Computed values

According to rSCAN, VWO$_4$ (space group Pmn2$_1$) has a DOS within ~0.4 eV of E$_F$ of 0.335 states/eV per atom, a spin polarization near the Fermi level of 46.52 % and a maximum atom-resolved spin moment of 1.649 Bohr magnetons.

According to GGA-PBEsol, VHfO$_4$ (space group Pc) (biaxial ε$_∥$ = -1%, (001) plane) has a DOS within ~0.4 eV of E$_F$ of 0.356 states/eV per atom, a spin polarization near the Fermi level of 95.48 %, a maximum atom-resolved spin moment of 0.981 Bohr magnetons, an energy relative to the unstrained structure of 2.636 meV per atom and an avg. in-plane stress (+ = tension) of -3.795 GPa.

According to GGA-PBE, Mo$_3$Ti$_3$Hf$_2$N$_8$ (space group Pm) (external pressure of 10 GPa) has a DOS within ~0.4 eV of E$_F$ of 0.373 states/eV per atom.

At the r2SCAN meta-GGA level, Al$_3$B$_5$As$_8$ (space group Cm) (biaxial ε$_∥$ = +2%, (010) plane) shows a DOS within ~0.4 eV of E$_F$ of 0.100 states/eV per atom, an energy relative to the unstrained structure of 9.445 meV per atom and an avg. in-plane stress (+ = tension) of 4.051 GPa.